Calculated properties

r2SCAN+SOC predicts that Pb (Fm-3m) (r2SCAN structure) has a mean Fermi velocity v_F of 13.4 ×10⁵ m/s.